Computed values

When CsAcS₂ [P6₃/mmc, no. 194] is calculated with DFT-r2SCAN, the unit-cell parameter a is 4.473 Å, the length of lattice vector c is 16.25 Å, the density is 5.002 g/cm³ and the mean NN distance is 3.164 Å.

We ran DFT-r2SCAN on InGaAlN3 [P3m1] (-3% biaxial strain in the (11-20) plane) and found that its unit-cell parameter a is 3.209 Å, its length of lattice vector c is 7.839 Å, its density is 5.875 g/cm³, its mean NN distance is 1.908 Å, its shortest bond length from In to its first coordination sphere is 2.060 Å and its longest center-to-vertex distance in the In coordination polyhedron is 2.142 Å.